First-principles data

1. tetragonal Nb14FePt (space group No. 123): r2SCAN Fe local moment 2.35 μ_B
2. monoclinic KMgTiCl6 (space group No. 15): r²SCAN+U+rVV10 Ti local moment 0.84 μ_B
3. monoclinic HgPu(PO4)2 (space group No. 12): r2SCAN Pu local moment 3.55 μ_B
4. rhombohedral CdMn2TiO6 (space group No. 146): r²SCAN+U Ti local moment 0.06 μ_B